Computed values

Formula	System	Theory	Remark	Coverage-induced shift of the transition-state energy from its clean-surface value, both relative to the gas phase [eV]
reaction RuCp2* → Ru(Cp)* + (Cp)* on Ru(0001) precovered with 10.1 O per nm²	1.59 nm² cell	RPBE//rev-vdW-DF2	DFT didn't follow the whole path; it binds differently on the clean surface; the clean surface's value is doubtful	1.04
reaction MoO* → Mo* + O* on Mo(110) precovered with 10.7 O per nm²	1.12 nm² cell	RPBE//rev-vdW-DF2	the layer has a lower arrangement that the search missed; the saddle has no imaginary mode on a rigid slab; the layer rearranges into a higher form than its reference, and a lower one may exist	2.03